a single Mo adatom on Ru(0001) with a quarter monolayer of C by transition-state theory on PBEsol (remark: not checked against measurements; the added element's arrangement is assumed; the prefactor is assumed, and may be tenfold off) → per-path rate constant for hopping in the lowest-barrier direction at 25 °C 900 s⁻¹, per-path rate constant for hopping in the lowest-barrier direction at 100 °C 110000 s⁻¹, per-path rate constant for hopping in the lowest-barrier direction at 250 °C 2.7e+07 s⁻¹, per-path rate constant for hopping in the lowest-barrier direction at 400 °C 6.2e+08 s⁻¹
single Mo atom adsorbed on the Rh(111) surface at 1/4 ML C coverage by transition-state theory on PBEsol (remark: not checked against measurements; the search for paths was incomplete; the added element's arrangement is assumed; the prefactor is assumed, and may be tenfold off) → per-path rate constant for hopping in the lowest-barrier direction at 25 °C 9.2e-14 s⁻¹, per-path rate constant for hopping in the lowest-barrier direction at 100 °C 1.8e-08 s⁻¹, per-path rate constant for hopping in the lowest-barrier direction at 250 °C 0.021 s⁻¹, per-path rate constant for hopping in the lowest-barrier direction at 400 °C 51 s⁻¹
Mo adatom (single) on Mo(110), top layer Mo_3Mg in composition by transition-state theory on RPBE with r2SCAN+rVV10's prefactor (remark: not checked against measurements; the added element's arrangement is assumed) → per-path rate constant for hopping in the lowest-barrier direction at 25 °C 4.4e-17 s⁻¹, per-path rate constant for hopping in the lowest-barrier direction at 100 °C 3.7e-11 s⁻¹, per-path rate constant for hopping in the lowest-barrier direction at 250 °C 0.00021 s⁻¹, per-path rate constant for hopping in the lowest-barrier direction at 400 °C 1.2 s⁻¹
individual copper atom adsorbed on Si(111) whose outermost atoms are each terminated by one chlorine atom by transition-state theory on rev-vdW-DF2 with r2SCAN+rVV10's prefactor (remark: the same calculation in r2SCAN+rVV10 missed its lab check on barriers) → per-path rate constant for hopping in the lowest-barrier direction at 25 °C 2.6e+10 s⁻¹, per-path rate constant for hopping in the lowest-barrier direction at 100 °C 6e+10 s⁻¹
single Ir adatom on a pseudomorphic Ru bilayer on Ir(111) by transition-state theory on r2SCAN+rVV10 (remark: not checked against measurements; the added element's arrangement is assumed) → per-path rate constant for hopping in the lowest-barrier direction at 25 °C 23 s⁻¹, per-path rate constant for hopping in the lowest-barrier direction at 100 °C 3900 s⁻¹, per-path rate constant for hopping in the lowest-barrier direction at 250 °C 1.3e+06 s⁻¹, per-path rate constant for hopping in the lowest-barrier direction at 400 °C 3.4e+07 s⁻¹
a single Ru adatom on Co(0001) with Cu in a quarter of its top layer by transition-state theory on r2SCAN+rVV10 with RPBE's prefactor (remark: not checked against measurements; the added element's arrangement is assumed) → per-path rate constant for hopping in the lowest-barrier direction at 25 °C 49 s⁻¹, per-path rate constant for hopping in the lowest-barrier direction at 100 °C 6500 s⁻¹, per-path rate constant for hopping in the lowest-barrier direction at 250 °C 1.7e+06 s⁻¹, per-path rate constant for hopping in the lowest-barrier direction at 400 °C 3.8e+07 s⁻¹
a single Ti adatom on Cu(100) by transition-state theory on PBEsol with r2SCAN+rVV10's prefactor (remark: the same calculation in r2SCAN+rVV10 missed its lab check on barriers) → per-path rate constant for hopping in the lowest-barrier direction at 25 °C 1800 s⁻¹, per-path rate constant for hopping in the lowest-barrier direction at 100 °C 130000 s⁻¹, per-path rate constant for hopping in the lowest-barrier direction at 250 °C 1.7e+07 s⁻¹, per-path rate constant for hopping in the lowest-barrier direction at 400 °C 2.6e+08 s⁻¹
single adatom of Mo on W(110) with one quarter of its top-layer sites taken by Au by transition-state theory on PBEsol with r2SCAN+rVV10's prefactor (remark: not checked against measurements; the added element's arrangement is assumed) → per-path rate constant for hopping in the lowest-barrier direction at 25 °C 3.5e-15 s⁻¹, per-path rate constant for hopping in the lowest-barrier direction at 100 °C 1e-09 s⁻¹, per-path rate constant for hopping in the lowest-barrier direction at 250 °C 0.0018 s⁻¹, per-path rate constant for hopping in the lowest-barrier direction at 400 °C 5.0 s⁻¹
single Ni adatom on unpassivated Ti-terminated TiN(111) by transition-state theory on RPBE with rev-vdW-DF2's prefactor (remark: the same calculation in r2SCAN+rVV10 missed its lab check on barriers; the program warned about an electronic state; the slab's magnetism may be an artefact) → per-path rate constant for hopping in the lowest-barrier direction at 25 °C 1.1e+10 s⁻¹, per-path rate constant for hopping in the lowest-barrier direction at 100 °C 3.2e+10 s⁻¹
Al_1 on Ni(111) by transition-state theory on r2SCAN+rVV10 with RPBE's prefactor (remark: this method missed its lab check on barriers) → per-path rate constant for hopping in the lowest-barrier direction at 25 °C 1.1e+11 s⁻¹
single Cu adatom on graphene under 3% of biaxial tension by transition-state theory on rev-vdW-DF2 with r2SCAN+rVV10's prefactor (remark: the same calculation in r2SCAN+rVV10 missed its lab check on barriers; only a scale, as the barrier is under 3 kT) → per-path rate constant for hopping in the lowest-barrier direction at 25 °C 1.7e+12 s⁻¹, per-path rate constant for hopping in the lowest-barrier direction at 100 °C 1.8e+12 s⁻¹, per-path rate constant for hopping in the lowest-barrier direction at 250 °C 1.8e+12 s⁻¹, per-path rate constant for hopping in the lowest-barrier direction at 400 °C 1.8e+12 s⁻¹
lone copper adatom on a pseudomorphic Ru monolayer film on Ta(110) by transition-state theory on r2SCAN+rVV10 (remark: not checked against measurements; the slab's magnetism may be an artefact; the clean slab's structure differs between functionals; the added element's arrangement is assumed; the prefactor is assumed, and may be tenfold off) → per-path rate constant for hopping in the lowest-barrier direction at 25 °C 39 s⁻¹, per-path rate constant for hopping in the lowest-barrier direction at 100 °C 8600 s⁻¹, per-path rate constant for hopping in the lowest-barrier direction at 250 °C 4.5e+06 s⁻¹, per-path rate constant for hopping in the lowest-barrier direction at 400 °C 1.5e+08 s⁻¹
Cu_1 on Al(110) by transition-state theory on r2SCAN+rVV10 (remark: this method missed its lab check on barriers; the adatom is metastable, as it's lower once it enters or rearranges the surface) → per-path rate constant for hopping in the lowest-barrier direction at 25 °C 600 s⁻¹, per-path rate constant for hopping in the lowest-barrier direction at 100 °C 56000 s⁻¹, per-path rate constant for hopping in the lowest-barrier direction at 250 °C 9.7e+06 s⁻¹, per-path rate constant for hopping in the lowest-barrier direction at 400 °C 1.7e+08 s⁻¹
a single Ti adatom on bare GaN(10-10) by transition-state theory on rev-vdW-DF2 with r2SCAN+rVV10's prefactor (remark: the same calculation in r2SCAN+rVV10 missed its lab check on barriers; the adatom is metastable, as it's lower once it enters or rearranges the surface; assumes that the spin changes freely along the path) → per-path rate constant for hopping in the lowest-barrier direction at 25 °C 8.6e-05 s⁻¹, per-path rate constant for hopping in the lowest-barrier direction at 100 °C 0.22 s⁻¹, per-path rate constant for hopping in the lowest-barrier direction at 250 °C 1700 s⁻¹, per-path rate constant for hopping in the lowest-barrier direction at 400 °C 250000 s⁻¹